Relaxed structures from a DFT study of O3 adsorbed on amorphous Ta2O5 with 4.7 OH per nm²

They can include metastable forms and reference structures, such as a clean host or a free molecule. Learned potentials proposed many of the starting structures, and made any amorphous part.

A slab (H12O69Ta24), relaxed in r2SCAN+rVV10 with the first 49 atoms held:
105
Lattice="11.1278 0 0 -0.443 11.4116 0 0 0 29" pbc="T T F"
H 3.724 9.519 5
H 2.882 7.387 5.176
O 2.842 9.295 5.318
O 2.924 6.495 5.567
H 0.595 9.244 5.573
H 1.855 0.684 6.546
O 0.745 9.534 6.479
H 6.773 5.905 6.679
O 9.882 7.999 6.74
O 7.698 6.181 6.752
O 4.599 10.291 6.785
O 2.536 0.328 7.125
O 4.84 5.154 7.054
Ta 2.679 9.712 7.248
Ta 3.183 6.081 7.387
O 7.596 0.341 7.471
O 9.711 10.951 7.577
H 5.228 4.593 7.747
O 1.61 5.16 7.701
O 10.525 2.332 7.774
O 10.202 5.142 7.752
Ta 9.133 6.652 7.841
O 3.209 7.957 7.753
Ta 5.841 0.005 8.033
O 1.934 2.64 7.963
Ta 10.502 9.309 8.037
O 4.866 1.625 8.154
Ta 9.224 1.087 8.33
Ta 0.371 3.85 8.551
O 7.918 2.576 8.663
O 1.227 9.525 8.707
Ta 3.028 1.444 8.814
O 8.508 8.423 8.819
O 3.427 10.754 8.916
O -0.254 7.551 9.128
O 3.652 5.793 9.381
O 8.093 5.995 9.474
O 5.946 4.169 9.618
O 5.814 10.594 9.649
Ta 7.89 4.029 9.814
O 9.86 3.814 9.904
O 9.649 0.663 10.041
O 5.704 8.032 9.97
O 10.435 9.963 10.014
O 1.763 1.004 10.234
O 3.557 2.826 10.165
O 1.224 3.877 10.188
Ta 7.494 7.897 10.373
O 2.809 8.551 10.393
Ta 0.809 8.429 10.546
Ta 4.328 4.613 10.551
Ta 4.378 9.513 10.611
Ta -0.211 11.405 11.219
O 1.219 6.765 11.412
O 7.7 9.405 11.473
O 3.765 11.2 11.514
O -0.041 2.029 11.559
O 8.009 3.51 11.584
Ta 1.954 2.713 11.716
O 10.202 8.099 11.715
O 0.991 9.984 11.725
O 5.371 5.522 11.883
Ta 10.045 3.594 11.972
O 2.921 4.594 11.951
O 9.958 5.434 11.992
O 7.697 6.826 12
O 4.829 8.996 12.342
O 3.569 2.277 12.679
O 9.689 11.11 12.689
O 1.621 0.869 12.77
O 0.792 3.923 12.84
Ta 1.755 5.836 13.022
Ta 3.467 0.365 13.082
Ta 9.655 7.017 13.085
O 3.08 7.145 13.217
Ta 8.188 10.158 13.169
Ta 6.486 5.956 13.324
O 6.686 11.295 13.252
O 9.397 3.171 13.741
O 0.151 6.658 13.918
O 8.667 8.491 13.98
O 2.891 10.053 13.997
Ta 4.007 8.53 14.143
O 8.331 5.69 14.161
O 6.285 4.297 14.266
O 5.676 7.251 14.277
O 4.813 0.781 14.469
O 2.343 5.27 14.82
Ta 8.018 3.76 14.868
Ta 6.515 0.339 15.079
O 5.396 9.702 15.141
O 8.001 10.774 15.171
O 7.353 2.035 15.263
H 1.884 4.584 15.313
H 5.984 9.136 15.664
H 3.014 6.871 15.769
O 3.362 7.783 15.767
H 8.39 10.32 15.924
O 8.599 4.251 16.586
O 7.827 7.354 16.731
H 8.944 5.129 16.802
O 7.489 8.569 16.8
O 9.051 7.096 16.891
O 6.35 0.137 16.976
H 5.489 10.839 17.465

A slab (H12O69Ta24), relaxed in r2SCAN+rVV10 with the first 49 atoms held:
105
Lattice="11.1278 0 0 -0.443 11.4116 0 0 0 29" pbc="T T F"
H 3.724 9.519 5
H 2.882 7.387 5.176
O 2.842 9.295 5.318
O 2.924 6.495 5.567
H 0.595 9.244 5.573
H 1.855 0.684 6.546
O 0.745 9.534 6.479
H 6.773 5.905 6.679
O 9.882 7.999 6.74
O 7.698 6.181 6.752
O 4.599 10.291 6.785
O 2.536 0.328 7.125
O 4.84 5.154 7.054
Ta 2.679 9.712 7.248
Ta 3.183 6.081 7.387
O 7.596 0.341 7.471
O 9.711 10.951 7.577
H 5.228 4.593 7.747
O 1.61 5.16 7.701
O 10.525 2.332 7.774
O 10.202 5.142 7.752
Ta 9.133 6.652 7.841
O 3.209 7.957 7.753
Ta 5.841 0.005 8.033
O 1.934 2.64 7.963
Ta 10.502 9.309 8.037
O 4.866 1.625 8.154
Ta 9.224 1.087 8.33
Ta 0.371 3.85 8.551
O 7.918 2.576 8.663
O 1.227 9.525 8.707
Ta 3.028 1.444 8.814
O 8.508 8.423 8.819
O 3.427 10.754 8.916
O -0.254 7.551 9.128
O 3.652 5.793 9.381
O 8.093 5.995 9.474
O 5.946 4.169 9.618
O 5.814 10.594 9.649
Ta 7.89 4.029 9.814
O 9.86 3.814 9.904
O 9.649 0.663 10.041
O 5.704 8.032 9.97
O 10.435 9.963 10.014
O 1.763 1.004 10.234
O 3.557 2.826 10.165
O 1.224 3.877 10.188
Ta 7.494 7.897 10.373
O 2.809 8.551 10.393
Ta 0.81 8.425 10.546
Ta 4.329 4.616 10.551
Ta 4.38 9.509 10.614
Ta -0.204 11.404 11.216
O 1.216 6.755 11.404
O 7.701 9.411 11.467
O 3.772 11.197 11.52
O -0.041 2.029 11.567
O 8.009 3.494 11.573
Ta 1.954 2.716 11.718
O 10.208 8.095 11.727
O 0.995 9.981 11.724
O 5.369 5.556 11.857
Ta 10.032 3.589 11.971
O 2.924 4.593 11.956
O 9.938 5.426 12.026
O 7.707 6.83 12.004
O 4.83 8.98 12.342
O 3.572 2.281 12.684
O 9.702 11.111 12.691
O 1.631 0.867 12.77
O 0.786 3.924 12.841
Ta 1.748 5.839 13.015
Ta 3.478 0.37 13.086
Ta 9.65 7.029 13.103
O 3.069 7.15 13.22
Ta 8.191 10.171 13.157
Ta 6.496 5.944 13.307
O 6.709 11.333 13.25
O 9.348 3.165 13.737
O 0.156 6.669 13.919
O 8.648 8.505 13.973
O 2.916 10.06 14.013
O 6.343 4.223 14.114
Ta 4.011 8.522 14.149
O 8.318 5.713 14.209
O 5.639 7.185 14.302
O 4.825 0.792 14.472
O 2.34 5.27 14.826
Ta 8.068 3.797 14.929
Ta 6.538 0.377 15.075
O 5.452 9.676 15.102
O 8.004 10.78 15.174
O 7.354 2.061 15.309
H 1.829 4.614 15.309
H 6.144 9.089 15.431
H 2.946 6.897 15.756
O 3.331 7.794 15.772
H 8.413 10.346 15.925
O 4.809 3.588 16.123
O 9.113 4.108 16.477
O 5.273 4.567 16.709
O 6.567 4.725 16.681
O 6.315 0.124 16.966
H 8.932 4.593 17.284
H 5.439 10.776 17.36

A slab (H12O69Ta24), relaxed in r2SCAN+rVV10 with the first 49 atoms held:
105
Lattice="11.1278 0 0 -0.443 11.4116 0 0 0 29" pbc="T T F"
H 3.724 9.519 5
H 2.882 7.387 5.176
O 2.842 9.295 5.318
O 2.924 6.495 5.567
H 0.595 9.244 5.573
H 1.855 0.684 6.546
O 0.745 9.534 6.479
H 6.773 5.905 6.679
O 9.882 7.999 6.74
O 7.698 6.181 6.752
O 4.599 10.291 6.785
O 2.536 0.328 7.125
O 4.84 5.154 7.054
Ta 2.679 9.712 7.248
Ta 3.183 6.081 7.387
O 7.596 0.341 7.471
O 9.711 10.951 7.577
H 5.228 4.593 7.747
O 1.61 5.16 7.701
O 10.525 2.332 7.774
O 10.202 5.142 7.752
Ta 9.133 6.652 7.841
O 3.209 7.957 7.753
Ta 5.841 0.005 8.033
O 1.934 2.64 7.963
Ta 10.502 9.309 8.037
O 4.866 1.625 8.154
Ta 9.224 1.087 8.33
Ta 0.371 3.85 8.551
O 7.918 2.576 8.663
O 1.227 9.525 8.707
Ta 3.028 1.444 8.814
O 8.508 8.423 8.819
O 3.427 10.754 8.916
O -0.254 7.551 9.128
O 3.652 5.793 9.381
O 8.093 5.995 9.474
O 5.946 4.169 9.618
O 5.814 10.594 9.649
Ta 7.89 4.029 9.814
O 9.86 3.814 9.904
O 9.649 0.663 10.041
O 5.704 8.032 9.97
O 10.435 9.963 10.014
O 1.763 1.004 10.234
O 3.557 2.826 10.165
O 1.224 3.877 10.188
Ta 7.494 7.897 10.373
O 2.809 8.551 10.393
Ta 0.81 8.426 10.545
Ta 4.328 4.614 10.552
Ta 4.378 9.512 10.611
Ta -0.206 11.405 11.214
O 1.215 6.758 11.4
O 7.707 9.419 11.448
O 3.769 11.21 11.506
O -0.04 2.031 11.564
O 8.01 3.506 11.585
Ta 1.953 2.721 11.716
O 10.201 8.104 11.719
O 0.992 9.984 11.726
O 2.921 4.599 11.95
O 5.368 5.527 11.886
Ta 10.043 3.596 11.976
O 9.947 5.436 11.997
O 7.689 6.83 12.001
O 4.821 9.004 12.344
O 3.574 2.289 12.679
O 9.704 11.112 12.697
O 1.632 0.873 12.771
O 0.791 3.93 12.837
Ta 1.751 5.846 13.017
Ta 3.483 0.381 13.075
Ta 9.652 7.024 13.086
Ta 8.189 10.159 13.148
O 3.067 7.167 13.211
O 6.68 11.285 13.238
Ta 6.475 5.968 13.33
O 9.406 3.176 13.751
O 0.151 6.664 13.911
O 8.621 8.486 13.951
O 2.899 10.078 14.013
Ta 3.995 8.539 14.15
O 8.326 5.69 14.16
O 6.277 4.304 14.264
O 5.652 7.259 14.28
O 4.823 0.792 14.469
O 2.341 5.282 14.815
Ta 8.02 3.791 14.86
Ta 6.53 0.351 15.061
O 5.419 9.698 15.145
O 7.358 2.05 15.217
O 8.009 10.778 15.152
O 0.24 10.901 15.219
H 1.878 4.604 15.313
O -0.306 9.775 15.36
H 6.099 9.103 15.486
O 0.185 0.463 15.841
H 2.963 6.895 15.767
O 3.32 7.803 15.765
H 8.511 10.412 15.886
O 8.541 4.231 16.619
O 6.373 0.181 16.966
H 8.466 3.665 17.391
H 5.549 10.853 17.443

A slab (H12O69Ta24), relaxed in r2SCAN+rVV10 with the first 49 atoms held:
105
Lattice="11.1278 0 0 -0.443 11.4116 0 0 0 29" pbc="T T F"
H 3.724 9.519 5
H 2.882 7.387 5.176
O 2.842 9.295 5.318
O 2.924 6.495 5.567
H 0.595 9.244 5.573
H 1.855 0.684 6.546
O 0.745 9.534 6.479
H 6.773 5.905 6.679
O 9.882 7.999 6.74
O 7.698 6.181 6.752
O 4.599 10.291 6.785
O 2.536 0.328 7.125
O 4.84 5.154 7.054
Ta 2.679 9.712 7.248
Ta 3.183 6.081 7.387
O 7.596 0.341 7.471
O 9.711 10.951 7.577
H 5.228 4.593 7.747
O 1.61 5.16 7.701
O 10.525 2.332 7.774
O 10.202 5.142 7.752
Ta 9.133 6.652 7.841
O 3.209 7.957 7.753
Ta 5.841 0.005 8.033
O 1.934 2.64 7.963
Ta 10.502 9.309 8.037
O 4.866 1.625 8.154
Ta 9.224 1.087 8.33
Ta 0.371 3.85 8.551
O 7.918 2.576 8.663
O 1.227 9.525 8.707
Ta 3.028 1.444 8.814
O 8.508 8.423 8.819
O 3.427 10.754 8.916
O -0.254 7.551 9.128
O 3.652 5.793 9.381
O 8.093 5.995 9.474
O 5.946 4.169 9.618
O 5.814 10.594 9.649
Ta 7.89 4.029 9.814
O 9.86 3.814 9.904
O 9.649 0.663 10.041
O 5.704 8.032 9.97
O 10.435 9.963 10.014
O 1.763 1.004 10.234
O 3.557 2.826 10.165
O 1.224 3.877 10.188
Ta 7.494 7.897 10.373
O 2.809 8.551 10.393
Ta 0.808 8.425 10.548
Ta 4.328 4.616 10.55
Ta 4.379 9.508 10.609
Ta -0.206 11.405 11.217
O 1.221 6.758 11.411
O 7.695 9.411 11.471
O 3.771 11.18 11.53
O -0.042 2.03 11.57
O 8.007 3.493 11.572
Ta 1.953 2.714 11.72
O 10.207 8.092 11.722
O 0.993 9.981 11.724
O 5.365 5.578 11.838
Ta 10.023 3.585 11.98
O 2.926 4.587 11.963
O 9.941 5.421 12.035
O 7.717 6.826 11.998
O 4.842 8.968 12.34
O 3.573 2.263 12.674
O 9.695 11.112 12.687
O 1.624 0.861 12.775
O 0.786 3.92 12.846
Ta 1.739 5.832 13.02
Ta 3.471 0.358 13.093
Ta 9.646 7.034 13.105
O 3.065 7.145 13.234
Ta 8.181 10.181 13.159
Ta 6.501 5.927 13.29
O 6.704 11.349 13.256
O 9.333 3.167 13.745
O 0.152 6.673 13.918
O 8.649 8.515 13.971
O 2.924 10.033 14.013
O 6.352 4.212 14.079
Ta 4.039 8.51 14.13
O 8.324 5.72 14.208
O 5.653 7.167 14.297
O 4.81 0.778 14.48
O 2.321 5.282 14.836
Ta 8.055 3.815 14.938
Ta 6.532 0.389 15.084
O 5.466 9.668 15.093
O 8.005 10.803 15.173
O 7.305 2.09 15.338
H 1.789 4.662 15.342
H 6.154 9.088 15.443
H 2.981 6.868 15.742
O 3.403 7.75 15.793
H 8.417 10.377 15.929
O 9.102 4.078 16.495
O 5.402 5.036 16.484
O 6.706 5.098 16.606
O 6.31 0.101 16.966
O 4.75 5.871 17.117
H 8.943 4.561 17.308
H 5.448 10.742 17.352
